Relaxed structures from a DFT study of the aqueous cleavage of the In-P bond of In(OH)2(H2O)-PH2 (a cluster model of InP) by water; 6 further explicit waters, hydrolysis

They can include metastable forms and fragments. Learned potentials proposed many of the starting structures.

The reactants' complex (20 H, 1 In, 10 O and 1 P atoms, singlet), relaxed in B3LYP-D4 in a continuum of water:
32
pbc="F F F"
O -0.337 1.939 -0.451
In 1.501 1.326 -1.231
O 1.291 -0.762 -1.196
O 2.626 1.573 0.689
P 2.747 2.572 -3.011
O 1.163 -2.014 1.211
O -1.515 -2.793 0.921
O 1.458 0.29 2.613
O -1.064 -1.895 -1.69
O -2.491 0.374 -0.961
O -0.914 1.55 2.169
O -2.851 -0.417 1.592
H -0.511 2.857 -0.711
H 1.982 -1.162 -1.746
H 3.555 1.296 0.632
H 2.214 1.06 1.471
H 3.486 1.419 -3.399
H 1.721 2.359 -3.974
H 1.255 -1.572 0.326
H 0.23 -2.33 1.217
H -1.433 -2.61 -0.041
H -2.039 -2.031 1.258
H 1.326 -0.599 2.189
H 0.567 0.724 2.554
H -1.065 -2.343 -2.548
H -0.155 -1.488 -1.583
H -2.084 -0.442 -1.329
H -1.715 0.98 -0.818
H -0.7 1.741 1.217
H -1.635 0.886 2.118
H -2.836 -0.111 0.642
H -3.778 -0.379 1.87

The products' complex (20 H, 1 In, 10 O and 1 P atoms, singlet), relaxed in B3LYP-D4 in a continuum of water:
32
pbc="F F F"
O -2.145 1.583 -0.809
In -0.574 0.409 -0.117
O -1.332 -1.43 -1.249
O 0.148 2.27 0.979
P -0.701 -0.162 -4.305
O 0.298 -3.419 -0.558
O -2.368 3.353 1.174
O -0.817 -0.617 1.685
O 1.576 -1.023 2.654
O 2.39 -1.834 0.091
O 1.241 0.272 -1.12
O 1.838 1.669 2.977
H -2.869 1.025 -1.129
H -0.741 -2.217 -1.054
H 0.728 2.09 1.77
H -0.649 2.768 1.283
H 0.62 -0.345 -4.785
H -0.621 1.25 -4.206
H 0.559 -4.017 -1.274
H -1.243 -1.254 -2.21
H -2.461 2.696 0.427
H -2.91 2.997 1.894
H 2.038 -1.028 -0.381
H -1.282 -1.451 1.522
H 0.62 -0.936 2.332
H 1.551 -1.611 3.423
H 2.223 -1.636 1.039
H -1.32 -0.182 -5.581
H 1.749 1.085 -0.979
H 1.121 -2.907 -0.324
H 1.807 0.678 2.967
H 1.526 1.924 3.859

An intermediate (20 H, 1 In, 10 O and 1 P atoms, singlet), relaxed in B3LYP-D4 in a continuum of water:
32
pbc="F F F"
O 1.634 1.873 1.232
In -0.094 0.867 0.648
O -1.879 1.078 1.7
O 0.011 -0.511 -0.944
P -0.772 2.672 -1.33
O 0.471 -0.788 2.077
O 2.054 0.263 -2.49
O -2.477 -0.868 -1.869
O -1.402 -2.695 1.781
O -3.3 -1.026 0.804
O 2.887 -1.691 1.3
O 3.532 0.527 -0.122
H 1.592 2.803 0.964
H -2.299 1.924 1.487
H 2.302 -0.48 -3.06
H 0.265 -1.38 -0.594
H -1.18 3.969 -0.963
H -1.839 2.298 -2.172
H 1.351 -1.177 1.814
H -0.192 -1.531 2.016
H 1.265 -0.059 -1.967
H 0.215 2.977 -2.289
H -1.534 -0.714 -1.576
H -2.753 -0.03 -2.271
H -1.726 -3.086 2.606
H -2.158 -2.147 1.433
H -3.116 -0.997 -0.164
H -2.851 -0.206 1.152
H 3.181 -0.931 0.727
H 2.812 -2.448 0.7
H 2.88 1.094 0.377
H 3.118 0.421 -1.009

The reactants' complex (20 H, 1 In, 10 O and 1 P atoms, singlet), relaxed in B3LYP-D4 in a continuum of water:
32
pbc="F F F"
O -0.454 1.646 0.117
In 1.129 0.964 -1.085
O 0.863 -1.121 -0.89
O 2.594 0.838 0.759
P 2.738 2.325 -2.452
O -0.515 0.917 -2.891
O 0.231 -2.275 1.478
O 1.5 -0.288 2.898
O -1.414 -1.527 -2.141
O -2.649 0.095 -0.219
O -0.802 1.212 2.761
O -2.266 -1.145 2.134
H -0.676 2.559 -0.118
H 1.632 -1.59 -1.247
H 2.206 0.428 1.592
H 2.934 1.707 1.024
H 3.848 1.495 -2.132
H 2.44 1.638 -3.661
H -0.063 0.923 -3.749
H -0.954 0.032 -2.83
H 0.439 -1.857 0.6
H -0.68 -1.98 1.694
H 1.118 -1.092 2.465
H 0.711 0.302 2.987
H -1.504 -2.357 -2.631
H -0.52 -1.543 -1.683
H -2.38 -0.543 -0.913
H -1.861 0.699 -0.13
H -0.659 1.424 1.798
H -1.406 0.442 2.735
H -2.521 -0.744 1.257
H -3.06 -1.585 2.472
